DFT results

formula	space group	case	theory	remark	result
tetragonal Y₅P₄S (100)	I4/m, No. 87	8.8 Å thick layer	HISS	doubtful: it includes the strain energy of another functional's geometry	γ_surf 1.1 J m-2
monoclinic Ga₄Al₂P₃As₃	Pm, No. 6	neutral phosphorus antisite on the arsenic site (site 2 of 3), vs. pure elements, 24 atoms/cell	DFT (r2SCAN)	-	ΔE_f -0.2 eV
TlSe-type In₀.₅Ga₀.₅Te	I4/mcm, No. 140	rhodium-for-gallium substitution, 1 in every 8 substituted	r2SCAN+rVV10	-	calculated E_gap (HOMO-LUMO) 0.000 eV
monoclinic Ba₃Ag₄Sn₂	C2/m, No. 12	-	PET-OMat-S (machine-learned potential)	without LO-TO splitting	top zone-centre optical mode 151 cm⁻¹
monoclinic CoCuCr₂O₈	C2/m, No. 12	-	DFT (r2SCAN)	-	median photon energy hν for optical transitions 1.808 eV
tetragonal Nb₃Ag₂ (110)	I4/mmm, No. 139	9.5 Å thick layer	DFT (r2SCAN)	-	DOS near E_F (about ±0.2 eV) 0.653 states/eV per atom
Pt₂Au	-	(0001) thin film, thickness ≈ 14 Å, indexed as {111} in the underlying cubic cell, Ni substituted for the outermost Pt	DFT (r2SCAN)	doubtful: the cell isn't fully relaxed	net magnetic moment μ 0.3 Bohr magnetons per atom
tetragonal W₂IrRh (110)	P4/mmm, No. 123	3.9 Å thick layer	PET-OMat-S (machine-learned potential)	-	γ_surf 3.0 J m-2
orthorhombic LaScC	Pmmn, No. 59	neutral carbon vacancy, 36-atom host supercell	DFT (PBEsol)	doubtful: the average over energy may be far from the value at the Fermi level itself, and can even change the other way	DOS near E_F (about ±0.4 eV) 1.003 states/eV per atom
CsRb3Cd2Pb2	Pm	-	DFT (r2SCAN)	-	V/N 44 Å^3/atom
tetragonal Mn₄FeAl₅ (101)	P4/mmm, No. 123	11.0 Å thick layer	DFT (r2SCAN)	-	DOS near E_F (about ±0.2 eV) 0.575 states/eV per atom; degree of spin polarisation around E_F -24.22 %; highest spin moment of any atom 3.842 μB
MoNiB2	Pnma	(001) surface, 8.9 Å film	hybrid DFT (HSE06)	-	DOS near E_F (about ±0.2 eV) 0.207 states/eV per atom
orthorhombic Fr₂CrSe₂	Ibam, No. 72	indium-for-chromium substitution, 1 in every 6 substituted	mBEEF	-	DOS near E_F (about ±0.4 eV) 0.274 states/eV per atom; degree of spin polarisation around E_F 99.58 %; cell spin magnetic moment 21 μB; highest spin moment of any atom 4.009 μB
trigonal Hf₆In₂N (0001)	P-3m1, No. 164	10.2 Å thick layer	DFT (r2SCAN)	-	DOS near E_F (about ±0.2 eV) 1.118 states/eV per atom
monoclinic MgTiTa₂O₈	C2, No. 5	neutral titanium antisite on the tantalum site (8-fold site), 24-atom host supercell	DFT (PBEsol)	-	cell spin magnetic moment 0.909 μB; highest spin moment of any atom 0.093 μB
trigonal Y₃PdAg₂	P-3m1, No. 164	-	MACE-MPA-0 (machine-learned potential)	-	elastic tensor component C44 29.94 GPa; Poisson's ratio from the Hill-averaged bulk and shear moduli 0.308; polycrystalline longitudinal sound velocity 3.961 km s⁻¹; transverse wave speed c_T in a polycrystalline solid 2.085 km s⁻¹; Debye temperature derived from elastic moduli 242.3 K